When a Ga atom (bonded to 4 O; 3.26 Å from the defect) at interstitial H (charge -1; as a hydroxyl; nearest metals Ga at 2.4 Å, Ga at 2.5 Å, Ga at 2.6 Å, Ga at 3.1 Å and Ga at 3.2 Å) in a-Ga-Zn-O (cation ratio Ga:Zn = 5:1) is calculated with r²SCAN (remark: not checked against measurements; a learned potential made the glass; metals trap two of the electrons; includes a lasting rearrangement of the glass; without the cell's charged background, about 0.2 eV higher per unit of positive charge; with the core hole its sign may differ), the initial-state gallium 1s core-electron binding energy minus its mean value in the film without defects is 0.22 eV and the initial-state contribution to the Ga 1s binding energy shift, referenced to the same atom with no defect present is -0.01 eV.
We ran r²SCAN on a Ga atom (neighbours O at 1.87, 1.92, 1.96 and 2.08 Å; H at 1.61 Å; nearest metal Zn at 2.86 Å; 1.61 Å from the defect) at an O vacancy with one H 2.5 Å away (charge -1; as H on metal; the missing O was bonded to 2 Ga and 2 Zn; the metals nearest to the vacant site are Zn at 1.6 Å, Ga at 2.1 Å, Ga at 2.2 Å, Zn at 2.4 Å and Ga at 3.6 Å) in a-Ga-Zn-O (cation ratio Ga:Zn = 2:1) (remark: not checked against measurements; a learned potential made the glass; metals trap two of the electrons; without the cell's charged background, about 0.2 eV higher per unit of positive charge; with the core hole its sign may differ) and found that its initial-state gallium 1s core-electron binding energy minus its mean value in the film without defects is -0.40 eV and its initial-state contribution to the Ga 1s binding energy shift, referenced to the same atom with no defect present is 0.01 eV.
When a Ga atom (bonded to 4 O; to 5 O without the defect; 3.27 Å from the defect) at interstitial H (charge -1; as H on metal; nearest metals Ga at 1.5 Å, Ga at 2.8 Å, Ga at 3.0 Å, Ga at 3.3 Å and In at 3.4 Å) in a-In-Ga-O (cation ratio In:Ga = 1:2) is calculated with r²SCAN (remark: not checked against measurements; a learned potential made the glass; usually not the lowest form at this charge; without the cell's charged background, about 0.2 eV higher per unit of positive charge; with the core hole its sign may differ), the initial-state gallium 1s core-electron binding energy minus its mean value in the film without defects is 0.02 eV and the initial-state contribution to the Ga 1s binding energy shift, referenced to the same atom with no defect present is -0.07 eV.